DFT results

tetragonal lead lanthanum protactinium oxide PbLaPaO₂ (I4mm) was studied in r2SCAN, where its reflectance at 450 nm equals 40 %, its reflectance at 550 nm equals 39 %, its reflectance at 633 nm equals 37 % and its reflectance at 650 nm equals 37 %.
Within r2SCAN, rhombohedral titanium indium sulfide Ti₂InS (R3m) is found to have a maximum ρλ over the transport axes of 35.5 ×10⁻¹⁶ Ω m².